Computed values

## lanthanum manganese cobalt germanide LaMnCoGe (R3m, rhombohedral)
GGA-PBEsol results
density of states within about 0.4 eV of the Fermi level: 0.773 states/eV per atom
spin polarisation near the Fermi level: -6.46 %
largest spin moment on one atom: 2.227 μB

## Fe2AlO4 spinel (Fd-3m, cubic)
GGA-PBEsol results
remark: doubtful
density of states within about 0.4 eV of the Fermi level: 0.456 states/eV per atom
spin polarisation near the Fermi level: -65.02 %

## vanadium manganese gallium oxide V2MnGaO6 (R3, rhombohedral)
GGA-PBEsol results
density of states within about 0.4 eV of the Fermi level: 0.446 states/eV per atom
spin polarisation near the Fermi level: 92.16 %
largest spin moment on one atom: 4.106 μB

## sodium iron zinc arsenide Na4Fe3ZnAs4 (Pmm2, orthorhombic), Pb_As (next to 3 Fe and 1 Zn), doped with 25% lead
r²SCAN results
density of states within about 0.4 eV of the Fermi level: 0.392 states/eV per atom
spin polarisation near the Fermi level: -24.06 %
net spin moment of the cell: 9.715 μB
largest spin moment on one atom: 3.129 μB

## hafnium titanium nitride HfTi3N4 (Cmmm, orthorhombic)
rev-vdW-DF2 results
density of states within about 0.4 eV of the Fermi level: 0.402 states/eV per atom

## cesium silver fluoride CsAgF3 (I4/mcm, tetragonal)
BLYP results
density of states within about 0.4 eV of the Fermi level: 0.254 states/eV per atom

## molybdenum tantalum telluride MoTaTe4 (P-6m2, hexagonal), Va_Te^× (next to 3 Mo), 24-atom supercell
rev-vdW-DF2 results
density of states within about 0.4 eV of the Fermi level: 0.590 states/eV per atom

## MgRuN2 (R3m), neutral H interstitial, 28-atom cell
LDA results
density of states within about 0.4 eV of the Fermi level: 0.501 states/eV per atom

## vanadium platinum silicide VPt2Si3 (Pmc21, orthorhombic), neutral vanadium-on-Si antisite defect (9-fold site), 24-atom supercell
GGA-PBE results
density of states within about 0.4 eV of the Fermi level: 0.350 states/eV per atom

## PtPBr (P3m1, trigonal), Se_Br, sublattice concentration 1/9
TPSS results
density of states within about 0.4 eV of the Fermi level: 0.252 states/eV per atom

## Co2C (dicobalt carbide) (Pnnm, orthorhombic), P_C, doped with 25% phosphorus
WC results
density of states within about 0.4 eV of the Fermi level: 0.896 states/eV per atom

## Pt2Ni2SiGe3 (I4mm, tetragonal)
GGA-PBEsol results
remark: doubtful: the average over energy may be far from the value at the Fermi level itself, and can even change the other way
density of states within about 0.4 eV of the Fermi level: 0.271 states/eV per atom

## Fe2PtNi (P4/mmm)
GGA-PBEsol results
density of states within about 0.4 eV of the Fermi level: 0.752 states/eV per atom
spin polarisation near the Fermi level: -32.14 %
largest spin moment on one atom: 2.787 μB
shear modulus (Hill average): 105.2 GPa
Young's modulus (Hill average): 271.7 GPa
elastic constant C11: 291.2 GPa

## In4NAs2Sb (Pmm2, orthorhombic), C_As (site 1 of 2), doped with 12.5% carbon
GGA-PBEsol results
density of states within about 0.4 eV of the Fermi level: 0.183 states/eV per atom

## AlB2-type zirconium diboride, Va_Zr^×, 24-atom supercell
r²SCAN results
density of states within about 0.4 eV of the Fermi level: 0.170 states/eV per atom

## HfSnZrTiS8 (P2/m)
PBE+D3(BJ) results
density of states within about 0.4 eV of the Fermi level: 0.120 states/eV per atom
energy of mixing from Hf2ZrTiS8 and Sn2ZrTiS8 in the P2/m structure: -5.566 meV/atom

## ruthenium cobalt nickel germanide RuCoNi2Ge4 (Pm, monoclinic)
GGA-PBE results
density of states within about 0.4 eV of the Fermi level: 0.428 states/eV per atom

## TaMoSTe3 (P3m1, trigonal), Bi_Te (site 3 of 3), doped with 16.7% bismuth
rev-vdW-DF2 results
remark: doubtful: the average over energy may be far from the value at the Fermi level itself, and can even change the other way
density of states within about 0.4 eV of the Fermi level: 0.624 states/eV per atom

## Zr6CN5 (P2/m, monoclinic)
LDA results
density of states within about 0.4 eV of the Fermi level: 0.296 states/eV per atom

## lanthanum palladium silicide LaPd2Si2 (I4/mmm, tetragonal), Al_Si, 10% Al-doped, under +1.5% (001) epitaxial strain
GGA-PBE results
density of states within about 0.4 eV of the Fermi level: 0.569 states/eV per atom

## Ta2Si (I4/mcm), As substituting for Si, 25% As
GGA-PBEsol results
density of states within about 0.4 eV of the Fermi level: 0.623 states/eV per atom

## Si3C (P3m1, trigonal), B_C, sublattice concentration 1/9
r²SCAN results
density of states within about 0.4 eV of the Fermi level: 0.157 states/eV per atom

## niobium boride Nb3B2 (P4/mbm, tetragonal), O_B, sublattice concentration 1/12
GGA-PBEsol results
density of states within about 0.4 eV of the Fermi level: 0.345 states/eV per atom

## titanium molybdenum sulfide TiMoS4 (P-6m2, hexagonal), P_S (next to 3 Ti), sublattice concentration 1/16
GGA-PBEsol results
density of states within about 0.4 eV of the Fermi level: 0.264 states/eV per atom

## copper cadmium tin oxide Cu2CdSnO4 (P312, trigonal), Va_O^× (4-fold site), 24-atom supercell
GGA-PBE results
remark: doubtful
density of states within about 0.4 eV of the Fermi level: 0.140 states/eV per atom

## ZnSiPAs (R3m), In substituting for Zn, 1 in 7
GGA-PBE results
density of states within about 0.4 eV of the Fermi level: 0.265 states/eV per atom

## C15 ScAl2 (Fd-3m, cubic), Hf_Sc, doped with 12.5% hafnium
r²SCAN results
density of states within about 0.4 eV of the Fermi level: 0.462 states/eV per atom

## zinc-blende SnGe
GGA-PBEsol results
density of states within about 0.4 eV of the Fermi level: 0.074 states/eV per atom

## δ′-dititanium nitride
vdW-DF-cx results
density of states within about 0.4 eV of the Fermi level: 0.500 states/eV per atom

## lanthanum ruthenium boride LaRu3B2 (P6/mmm, hexagonal), Y_La, doped with 16.7% yttrium
r²SCAN results
density of states within about 0.4 eV of the Fermi level: 0.669 states/eV per atom

## SnSi3Ge4 (P3m1, trigonal), Va_Si^× (next to 4 Si), 32-atom supercell
GGA-PBE results
density of states within about 0.4 eV of the Fermi level: 0.179 states/eV per atom

## IrPdGe (P4/nmm), neutral Pd-on-Ir antisite, 24-atom cell
r²SCAN results
density of states within about 0.4 eV of the Fermi level: 0.550 states/eV per atom